DFT results

formula & space group & theory & theoretical least direct gap [eV] & theoretical band gap with spin-orbit coupling [eV] \\
\hline
C22H30Cl4N8Pd & P-1 & HSE & 3.66 & 3.60 \\